Calculated properties

Formula, Space group, Theory, Remark, Result
Ru2RhCo4Ni intermetallic, "P4/mmm, #123", r2SCAN, doubtful, lowest optical phonon frequency at Γ (imaginary shown as negative) 124.5 cm-1
C3Se8, "P-1, #2", PET-OMat-S+D3(BJ) (machine-learned potential), -, lowest optical phonon frequency at Γ (imaginary shown as negative) 27.79 cm-1
Sr2PtGe, R3m, MACE-MPA-0 (machine-learned potential), -, lowest optical phonon frequency at Γ (imaginary shown as negative) 66.37 cm-1
strontium tin zirconium oxide SrSnZr2O6, "R3, #146", PBEsol, -, lowest optical phonon frequency at Γ (imaginary shown as negative) 117.0 cm-1; mean high-frequency relative permittivity 4.887; orientationally averaged refractive index in the long-wavelength limit 2.211; n_e − n_o -0.120